Computed values

PBEsol ΔSCF on r2SCAN+rVV10 geometries gives a Br atom (bonded to Ti of the surface; one of 2 alike) of reacted Br2 (split into 2 × Br (on Ti)) on pristine TiN (100) facet (surface concentration Γ = 0.86 nm⁻²) (remark: its lab check passed, but had no case like this; other products may be lower) a Br 3d5/2 core-level binding energy (CLBE, Fermi-level reference, aligned to one measured peak) of 68.33 eV.
PBEsol ΔSCF on r2SCAN+rVV10 geometries gives a Br atom (bonded to Si of the surface; one of 2 alike) of reacted Br2 (split into 2 × Br (on Si)) on Si(100)-(2×1), with one OH and one H on each dimer, and every OH on the same side of the row (coverage 0.85 per nm²) (remark: its lab check passed, but had no case like this; the surface is metastable, as it has a lower form; other products may be lower) an E_B(Br 3d5/2) (adsorbate-free surface E_vac = 0, calibrated to one experimental line) of 73.93 eV.